First-principles data

Crystal, Symmetry, Case, Method, Remark, Result
VSSe, -, "2D sheet, +1% biaxial strain in its plane", DFT (PBE), without LO-TO splitting, highest optical phonon frequency at Γ 397 cm⁻¹
YLaSiGeO7, "P1, No. 1", -, DFT (r2SCAN), -, calculated min. direct gap 5.029 eV